Simulation summary

* amorphous In-Ga oxide (In:Ga = 1:5), O atom (neighbours Ga at 1.88 Å (which has 5 O), In at 2.01 Å (4 O), In at 2.09 Å (6 O)), defect-free, quenched sample 7, 1 eV broadening, energy scale calibrated to ZnO's measured peak: r2SCAN with a full core hole (remark: such values missed their lab check; a learned potential made the glass) O K-edge NEXAFS peak position (5th of 5) 546.4 eV
* a-In–Ga–Zn–O with cation ratio In:Ga:Zn = 5:1:3, O atom (neighbours Ga at 2.00 Å (which has 6 O), In at 2.14 Å (6 O), In at 2.19 Å (6 O), In at 2.25 Å (5 O)), defect-free, quenched sample 6, 1 eV broadening, energy scale calibrated to ZnO's measured peak: r2SCAN with half a core hole (remark: such values missed their lab check; a learned potential made the glass) O K-edge NEXAFS peak position (5th of 5) 547.2 eV
* amorphous In-Ga-Zn oxide (In:Ga:Zn = 2:1:2), O atom (neighbours Zn at 1.99 Å (which has 4 O), In at 2.06 Å (5 O), In at 2.14 Å (6 O)), defect-free, quenched sample 4, 1 eV broadening, energy scale calibrated to ZnO's measured peak: r2SCAN with half a core hole (remark: such values missed their lab check; a learned potential made the glass) O K-edge NEXAFS peak position (5th of 5) 542.4 eV